Formula  Symmetry  Case  Method  Remark  Result
Fd-3m Si with [C_Si] = 1.5×10²¹ cm⁻³ (3.12% of lattice sites)  -  neutral dopants in a periodic supercell, undoped r2SCAN lattice parameters, without SOC  HSE06 on r2SCAN geometries  this method missed its lab check  calculated change in the band gap on doping (between the host-like band edges) 0.018 eV
single Mn atom adsorbed on Mo(110)  -  -  r2SCAN+rVV10  -  distance to the nearest Mo atom (at the easiest hop's saddle) 2.58 Å; height above the clean surface's outermost atom (at the easiest hop's saddle) 2.12 Å; Bader charge (at the easiest hop's saddle) 0.27 e; magnitude of its Hirshfeld spin moment (at the easiest hop's saddle) 4.45 μB
gas-phase ion-pair formation e⁻ + GeHMeCl → GeHMe⁺ + Cl⁻ + e⁻  -  -  PBE0-D3(BJ)//ωB97X-D3(BJ)  not checked against measurements  thermochemical threshold energy at 0 K 7.97 eV
the aqueous equilibrium [In(H2O)6]³⁺ + C2H8N2 ⇌ [In(C2H8N2)(H2O)4]³⁺ + 2 H2O  -  ligand, in any protonation state: ethylenediamine  DLPNO-CCSD(T)/CBS//B3LYP-D4 plus ωB97M-V/SMD solvation with no outer waters  the same calculation in ωB97M-V/SMD missed its lab check; the method's mean absolute error on like measurements is 9.5 log units  log10 of the binding constant at 25 °C 17.7
a free-standing (001) film of 6 cation layers cut from polar orthorhombic (Pca21) ZrO2  -  polar axis c, 1×2 cell, with 3 × (F⁻ added on the positive face and O replaced by F on the negative face) per 53 Å² cell  r2SCAN on r2SCAN+rVV10 geometries  not checked against measurements; includes the effect of the field from its faces' net charge; rough, as the bare film leaves this phase  energy change from the bare film (per pair of charges put on the faces, taking up HF and giving off H2O, negative if favorable) -2.641 eV
reaction SiHClBr(g) + e⁻ → SiHCl(g) + Br⁻(g)  -  -  PBE0-D3(BJ)//ωB97X-D3(BJ)  not checked against measurements  thermochemical threshold energy at 0 K -0.40 eV
intermediate in the aqueous cleavage of the Si-O bond of Si(OH)-O at a corner of the cube Si8O12, whose other corners bear H (a cluster model of SiO2) by F⁻  -  3 further explicit waters, etchant at 1 mol/L, associative path; at this point: adduct  ωB97M-V/SMD//B3LYP-D4  -  Si-O Wiberg bond order (bond to the leaving group) 0.69; intrinsic atomic orbital charge on the central Si 1.89 e; intrinsic atomic orbital charge on the leaving O -1.01 e; Si-F Wiberg bond order (new bond) 0.32
the reaction CH2C(O)CHCHC(CC)CC* + O* → CH2C(O)CHCC(CC)CC* + OH* on Ru(10-11)  -  -  rev-vdW-DF2  -  C-H distance in the transition state (breaking bond) 1.55 Å; H-O distance in the transition state (forming bond) 1.23 Å; magnitude of the transition state's imaginary frequency (rigid slab) 1536 cm-1; net Bader charge on the adsorbate in the transition state -2.74 e; zero-point correction to the forward barrier -0.16 eV
Ti(N(CH3)2)2Cl2* + AlI2* → Ti(N(CH3)2)2Cl* + AlClI2* on the Al-terminated Al3Ti(110) surface  -  -  harmonic transition-state theory on optB88-vdW//rev-vdW-DF2  the same calculation in rev-vdW-DF2 missed its lab check on barriers; further bonds break past the saddle  log10 of the forward rate constant in s⁻¹ (200 °C, per site at unit coverages) 7.4; log10 of the forward rate constant in s⁻¹ (300 °C, per site at unit coverages) 8.4; log10 of the forward rate constant in s⁻¹ (400 °C, per site at unit coverages) 9.1; log10 of the backward rate constant in s⁻¹ (300 °C, per site at unit coverages) 7.0
amorphous In-Ga-Zn-O (In:Ga:Zn = 5:1:3)  -  In atom (with a share of the trapped electrons; neighbours O at 2.07, 2.22, 2.23, 2.36 and 2.42 Å; nearest metal In at 3.01 Å; 2.06 Å from the defect) at an O vacancy (charge 0; the missing O was bonded to 4 In; nearest metals In at 1.7 Å, In at 1.9 Å, In at 2.1 Å, In at 2.6 Å and Zn at 3.2 Å)  HSE06 ΔSCF on r2SCAN geometries  not checked against measurements; a learned potential made the glass; it may ionize in a larger cell  core-level In 3d binding-energy shift (relative to its element's mean in the defect-free film) -0.36 eV
gaseous c-C2H4O  -  name: ethylene oxide  PBE0-D3(BJ)//ωB97X-D3(BJ)  not checked against measurements; the ion is at best metastable  adiabatic electron affinity (the anion is rearranged) -0.68 eV; anion vertical detachment energy (the anion is rearranged) 1.58 eV
AlMe2(OiPr) adsorbed on β-Si3N4(0001) with 6.0 F and 6.0 NH per nm²  -  intact molecule, surface coverage 0.67 nm^-2  r2SCAN+rVV10 in VASP  not checked against measurements; counts from the monomer, though the vapour can be largely dimers; at best metastable, as a reacted form is lower in r2SCAN+rVV10  adsorption energy (negative if bound) -0.99 eV
interstitial H near the interface of SiO2 on Si0.75Ge0.25(001) strained to Si  -  5.4 Å into the amorphous SiO2 from interface 1, bonded to 1 O at charge +1, bonded to 1 Si at charge -1  HSE06 hybrid DFT  one site in one model; its depth differs with its charge; this method missed its lab check; includes rebonding  mass-weighted displacement ΔQ between the charge states (+1/-1) 6.7 amu^½ Å
aqueous [Co(C2H8N2)(H2O)4]³⁺ ion  -  octahedral, singlet, ligand bound by 2 amine N; ligand, in any protonation state: ethylenediamine  B3LYP-D4/C-PCM with no outer waters  -  highest harmonic wavenumber 3785 cm-1
free pair of neutral helium and neon atoms  -  energetically most favorable electronic state identified  scalar-relativistic r2SCAN  -  highest occupied orbital energy (0.25 Å apart) -4.30 eV; highest occupied orbital energy (0.3 Å apart) -4.32 eV; highest occupied orbital energy (0.35 Å apart) -4.34 eV; highest occupied orbital energy (0.4 Å apart) -4.35 eV; highest occupied orbital energy (0.45 Å apart) -4.36 eV; highest occupied orbital energy (0.5 Å apart) -4.34 eV
polar Pca2_1 Hf0.5Zr0.5O2(111) slab between the (0001) faces of two ruthenium electrodes shorted together  -  6 cation planes thick, ordered alloy, hcp Ru strained to fit the film, abrupt single-domain model, polarization counted from cubic fluorite, with 1 O added for each outermost cation at its top interface, polarized away from the top interface  RPBE on r2SCAN+rVV10 geometries  the same calculation in HSE06 missed its lab check  electron barrier (interface that the polarization points away from) 2.34 eV; electron barrier (interface that the polarization points toward) 1.84 eV; hole barrier (interface that the polarization points away from) 1.73 eV; hole barrier (interface that the polarization points toward) 2.23 eV
F-exchanged Si(100)-(2×1):H (one H per dimer atom) with 5.1 H per nm² converted to F  -  1.18 nm² surface cell  HSE06//r2SCAN+rVV10  r2SCAN+rVV10 missed its lab check on level shifts  highest occupied level of the slab's upper half (relative to vacuum) -6.66 eV; lowest unoccupied level of the slab's upper half (relative to vacuum) -4.94 eV
hydroxylated α-Al2O3(0001), with 15.3 bridging OH per nm²  -  C atom (in C8H8O2Ru; bonded to 2 H and 2 C; one of 2 alike) of the adsorbed product of the step Ru(chd)(CO)3 → Ru(chd)(CO)2* + CO (chd = 1,3-cyclohexadiene), coverage 0.73 per nm²  HSE06 ΔSCF on r2SCAN+rVV10 geometries  not checked against measurements; the product may have lower forms  core-level C 1s binding-energy shift (relative to C bonded to 2 H and 2 C in gaseous Ru(chd)(CO)3) -1.36 eV
W  Im-3m  Si on W's site at the 1/2⟨111⟩ edge dislocation, Burgers vector 1/2⟨111⟩, line along ⟨112⟩, glide plane (110), one defect per 7.7 Å of line  RPBE on PBEsol geometries  the same calculation in r2SCAN missed its lab check  binding energy to the dislocation (positive if they attract) 1.40 eV
amorphous In2O3  -  In atom (bonded to 6 O; 2.67 Å from the defect) at interstitial H (charge -1; as a hydroxyl; nearest metals In at 2.6 Å, In at 2.7 Å, In at 3.0 Å, In at 3.1 Å and In at 3.2 Å)  r2SCAN meta-GGA  such values missed their lab check, which had only other elements; a learned potential made the glass; it may ionize in a larger cell; metals trap two of the electrons, and in HSE06 such forms are almost never as stable as charge +1; includes a lasting rearrangement of the glass  quadrupole coupling C_Q of ¹¹⁵In -151 MHz; field-gradient asymmetry η 0.89
cubic Mo3Si  Pm-3n  Ge replacing Si (Ge_Si)  LAK + defect scattering theory  not checked against measurements  residual resistivity in the dilute limit 0.167 μΩ cm per at.%
a-GaZnO (Ga:Zn = 1:1)  -  Zn atom (neighbours O at 1.94 and 2.05 Å; H at 1.63 Å; nearest metal Ga at 2.54 Å; 1.63 Å from the defect) at an O vacancy holding one H (charge 0; as H on metal; the missing O was bonded to 1 Ga and 3 Zn; nearest metals Zn at 1.7 Å, Zn at 2.0 Å, Ga at 2.2 Å, Zn at 2.7 Å and Ga at 3.3 Å)  HSE06 on r2SCAN geometries  not checked against measurements; a learned potential made the glass; the isotropic part lacks core polarization; this form is never the stable one in HSE06  isotropic ⁶⁷Zn hyperfine coupling 165 MHz; principal ⁶⁷Zn hyperfine value (smallest in size) 152 MHz; principal ⁶⁷Zn hyperfine value (middle in size) 154 MHz; principal ⁶⁷Zn hyperfine value (largest in size) 190 MHz
monoclinic (P21/c) HfO2 with Gd on 12.5% of the cation sites, Ge on 6.25% of the cation sites and compensating vacancies on 3.12% of the O sites  -  stress-free, one quasi-random Hf26Gd4Ge2O62 cell  DFT (PBEsol)  not checked against measurements; a more distorted form of the stress-free monoclinic phase is lower  shortest edge of the pseudocubic cell 5.135 Å; middle edge of the pseudocubic cell 5.168 Å; longest edge of the pseudocubic cell 5.340 Å
free pair of neutral cadmium and platinum atoms  -  lowest state found, V(r)/(Z_1Z_2e²/4πε_0r)  scalar-relativistic r2SCAN  not checked against measurements; lacks spin-orbit coupling, which matters here  screening function (1.1 Å apart) 0.00385; screening function (1.2 Å apart) 0.00272; screening function (1.3 Å apart) 0.00190; screening function (1.4 Å apart) 0.00132; screening function (1.5 Å apart) 0.000901; screening function (1.6 Å apart) 0.000599
amorphous In-Ga-Zn-O (In:Ga:Zn = 3:1:2)  -  Ga atom (bonded to 5 O at 1.81 to 2.11 Å), defect-free, melt-quenched sample 2  r2SCAN meta-GGA  such values missed their lab check; a learned potential made the glass  quadrupole coupling C_Q of ⁷¹Ga -24.3 MHz; field-gradient asymmetry η 0.43
4H-SiC  P63mc  Pd replacing C (Pd_C), at the 2b Wyckoff position with 4 Si nearest neighbours, average distance 1.88 Å  HSE06 hybrid DFT  less sure for a partly filled d or f shell; a charge may not be stable; the host's gap may be too narrow  transition level above valence band (0/-1) 3.04 eV; transition level below conduction band (0/-1) 0.10 eV
gaseous Mo(cod)  -  name: (1,5-cyclooctadiene)molybdenum  r2SCAN-D4//ωB97X-D3(BJ)  not checked against measurements; a ground state's spin is unsure  adiabatic ionization energy 6.26 eV; adiabatic electron affinity 0.54 eV; anion vertical detachment energy 0.50 eV
reaction of adsorbed AlH(CH3)2Cl with adsorbed TiCl3 to give adsorbed Ti(CH3)Cl3 and adsorbed AlH(CH3)Cl on Al-terminated γ-TiAl(110)  -  -  r2SCAN+rVV10//rev-vdW-DF2  the same calculation in rev-vdW-DF2 missed its lab check; a bond is so stretched that an adsorbate may be little more than its pieces; the energy of spin polarization is rev-vdW-DF2's; the slab's lower magnetic state isn't used  activation barrier from the separately adsorbed reactants 0.65 eV
acid hydrolysis of the Si–N bond in the silicon nitride cluster model Si(NH2)F2-NH2 by H3O⁺ in aqueous solution  -  associative attack at 1 molar etchant, with 3 more water molecules included explicitly  DLPNO-CCSD(T)/CBS//B3LYP-D4 plus ωB97M-V/SMD solvation  this method missed its lab check; no saddle was found, so a constrained structure stands in for it; in ωB97M-V/SMD it lies below a neighboring minimum, so is no barrier from that side  Gibbs energy of the first transition state relative to the separated reactants (Si-O forms, 25 °C) 26.9 kJ/mol
layer of atomic F on the Rh(111) surface  -  F coverage of 10.6 atoms/nm²  RPBE on rescaled rev-vdW-DF2 geometries  the same calculation in rev-vdW-DF2 missed its lab check on pure metals  mean adsorption energy per F atom (F taken from gaseous HF minus ½ H2, negative if exothermic) 0.58 eV
Cu self-diffusion along the Σ7 (111) twist grain boundary in fcc Cu  -  -  r2SCAN meta-GGA  this method missed its lab check  activation energy including any defect formation (along [3-2-1]) 1.42 eV; activation energy including any defect formation (along [14-5]) 1.42 eV; activation energy in the easiest direction minus the bulk's -0.54 eV
a-InGaZnO4 at a low density of 4.75 g/cm³  -  O atom (neighbours Ga at 1.84 Å (which has 4 O), Zn at 1.98 Å (4 O), In at 2.11 Å (5 O); 3.14 Å from the defect) at an O vacancy (charge +2; the missing O was bonded to 2 In and 1 Ga; nearest metals In at 2.2 Å, Ga at 2.3 Å, Zn at 2.8 Å and In at 3.3 Å)  r2SCAN meta-GGA  such values missed their lab check; a learned potential made the glass; includes a lasting rearrangement of the glass  quadrupole coupling C_Q of ¹⁷O 4.63 MHz; field-gradient asymmetry η 0.07